Calculated properties

At the RPBE on rescaled r2SCAN geometries level, an isolated [110] nanowire with a diameter of 1.16 nm, made of Al3Sc (Pm-3m, cubic) (36 atoms per unit cell, composition Al27Sc9) (remark: this method missed its lab check on elements' work functions) shows a Φ of 3.83 eV.

At the RPBE//r2SCAN+rVV10 level, S/Al(110) with 8.9 S atoms nm⁻² adsorbed on the originally clean surface (0.90 nm² surface cell) (remark: a rebuilt layer, which a real surface needn't reach; r2SCAN+rVV10 missed its lab check on level shifts) shows an electron work function of 4.20 eV and a work function change relative to the unmodified surface of 0.17 eV.

At the RPBE//r2SCAN+rVV10 level, TiN(100) slab, initially bare, with Cl surface coverage of 16.8 atoms per square nanometre (0.71 nm² surface cell) (remark: a rebuilt layer, which a real surface needn't reach; the slab may be too thin) shows an electron work function of 6.01 eV and a work function change relative to the unmodified surface of 3.37 eV.

According to rev-vdW-DF2, an adlayer of Me-amd on Al-terminated RuAl(100) (1.61 nm² cell, Me-amd: N,N'-dimethylacetamidinate) (remark: a forced packing, past saturation) has a surface work function at 4.3 adsorbates/nm² of 2.09 eV and a layer-averaged Bader charge of the adsorbates at a surface density of 4.3 nm⁻² of -0.98 e.

At the rev-vdW-DF2//r2SCAN+rVV10 level, H/Mo(110) with 4.8 H atoms nm⁻² adsorbed on the originally clean surface (0.84 nm² surface cell) (remark: r2SCAN+rVV10 missed its lab check on level shifts) shows an electron work function of 4.80 eV and a work function change relative to the unmodified surface of 0.02 eV.

At the rev-vdW-DF2 level, a cod adlayer on Ru(0001) (1.59 nm² cell, cod: 1,5-cyclooctadiene) shows a surface work function at 3.1 adsorbates/nm² of 3.41 eV and a layer-averaged Bader charge of the adsorbates at a surface density of 3.1 nm⁻² of -0.37 e.

According to r2SCAN+rVV10, a bare Pd(111) surface (0.79 nm² surface cell) (remark: r2SCAN+rVV10's magnetism here may be an artefact) has an electron work function of 5.26 eV.

At the RPBE on rescaled r2SCAN geometries level, a suspended (0001)-oriented film, 3.02 nm in thickness, of MoP (P-6m2, hexagonal) (19 atomic planes thick, molybdenum outermost on each side) (remark: this method missed its lab check on elements' work functions) shows a Φ of 3.92 eV.

According to rev-vdW-DF2, an adlayer of atomic N on Ni/Si-terminated NiSi(111) (1.16 nm² cell) (remark: the surface itself rearranges) has a surface work function at 5.2 adsorbates/nm² of 5.05 eV, a layer-averaged Bader charge of the adsorbates at a surface density of 5.2 nm⁻² of -2.10 e, a surface work function at 10.4 adsorbates/nm² of 5.10 eV, a layer-averaged Bader charge of the adsorbates at a surface density of 10.4 nm⁻² of -2.05 e, a surface work function at 15.5 adsorbates/nm² of 5.24 eV and a layer-averaged Bader charge of the adsorbates at a surface density of 15.5 nm⁻² of -2.00 e.

According to r2SCAN+rVV10, F/Cu(110) with 22.3 F atoms nm⁻² adsorbed on the originally clean surface (0.72 nm² surface cell) (remark: a rebuilt layer, which a real surface needn't reach; this method missed its lab check on level shifts) has an electron work function of 6.46 eV and a work function change relative to the unmodified surface of 1.91 eV.

At the rev-vdW-DF2 level, CN adlayer on the Ir(211) surface (surface cell area 1.09 nm²) shows a surface work function at 5.5 adsorbates/nm² of 6.84 eV, a layer-averaged Bader charge of the adsorbates at a surface density of 5.5 nm⁻² of -0.56 e, a surface work function at 6.4 adsorbates/nm² of 7.29 eV, a layer-averaged Bader charge of the adsorbates at a surface density of 6.4 nm⁻² of -0.52 e, a surface work function at 8.2 adsorbates/nm² of 8.08 eV and a layer-averaged Bader charge of the adsorbates at a surface density of 8.2 nm⁻² of -0.46 e.

At the r2SCAN+rVV10 level, Ir on Cu(110) in pseudomorphic registry (2 monolayers) shows an electron work function of 5.47 eV, a closest film–substrate contact to Cu, first film layer of 2.66 Å, a QTAIM (Bader) charge per atom of the first layer of -0.16 e, a surface-layer spin moment per atom, magnitude, from Hirshfeld analysis of 0.00 μ_B and a d-band center of the top layer relative to the Fermi level of -2.64 eV.

According to rev-vdW-DF2, C2H5 adlayer on the Rh(111) surface (surface cell area 1.01 nm²) has a surface work function at 4.0 adsorbates/nm² of 4.44 eV, a layer-averaged Bader charge of the adsorbates at a surface density of 4.0 nm⁻² of -0.12 e, a surface work function at 5.0 adsorbates/nm² of 4.33 eV, a layer-averaged Bader charge of the adsorbates at a surface density of 5.0 nm⁻² of -0.13 e, a surface work function at 6.0 adsorbates/nm² of 4.03 eV and a layer-averaged Bader charge of the adsorbates at a surface density of 6.0 nm⁻² of -0.15 e.

According to PBEsol on rescaled r2SCAN geometries, an isolated [100] nanowire with a diameter of 1 nm, made of CuAl2 (I4/mcm, tetragonal) (33 atoms per unit cell, composition Al22Cu11) (remark: this method missed its lab check on elements' work functions; partly reconstructed from the ideal cut) has a Φ of 4.46 eV.

At the rev-vdW-DF2 level, an adlayer of dmap on Ni(111) (0.85 nm² cell, dmap: 1-dimethylamino-2-propoxide) shows a surface work function at 1.2 adsorbates/nm² of 3.64 eV, a layer-averaged Bader charge of the adsorbates at a surface density of 1.2 nm⁻² of -0.46 e, a surface work function at 2.4 adsorbates/nm² of 3.33 eV, a layer-averaged Bader charge of the adsorbates at a surface density of 2.4 nm⁻² of -0.52 e, a surface work function at 3.5 adsorbates/nm² of 3.08 eV and a layer-averaged Bader charge of the adsorbates at a surface density of 3.5 nm⁻² of -0.54 e.

At the RPBE on rescaled PBEsol geometries level, a free-standing 1.31 nm diameter [110] nanowire of CoAl (Pm-3m) (48 atoms per repeat, as Al24Co24) (remark: this method missed its lab check on elements' work functions) shows a Φ of 4.21 eV.